Simulation summary

With r2SCAN+rVV10, we obtain for tetragonal AgCuAl2S4(110) [I-4] a surface energy γ of 0.96 J/m². Calculations on triclinic K4ZnO3(011) [P-1] with DFT-r2SCAN yield a surface energy γ of 0.32 J/m². With r2SCAN+U, we obtain for orthorhombic Ni5Al2O8(001) [Immm] a surface energy γ of 1.11 J/m². Calculations on orthorhombic MgZn2Be3S6(110) [Pna2_1] with DFT-r2SCAN yield a surface energy γ of 0.55 J/m². Calculations on the (10-16) surface of ScW2AlB4 [P63/mmc] with DFT-r2SCAN yield a surface energy γ of 2.50 J/m². Calculations on the (241) surface of Mo15N16 [Cm] with DFT-r2SCAN yield a surface energy γ of 2.32 J/m². Calculations on orthorhombic LaY2IrN(132) [Cmcm] with DFT-r2SCAN yield a surface energy γ of 0.91 J/m². With DFT-r2SCAN, we obtain for tetragonal Zr4CN(100) [I4_1md] a surface energy γ of 2.14 J/m². Calculations on orthorhombic Fe3Co2B2(061) [Cmmm] with DFT-r2SCAN yield a surface energy γ of 2.47 J/m². Calculations on monoclinic Ti4Ta3GaAlC6(10-3) [P2/m] with DFT-r2SCAN yield a surface energy γ of 1.63 J/m². Calculations on the (010) surface of Pb3InRu4O14 [C2] with DFT-r2SCAN yield a surface energy γ of 1.01 J/m². With DFT-r2SCAN, we obtain for D022 TaNi3(110) [I4/mmm] (without spin polarization) a surface energy γ of 2.95 J/m².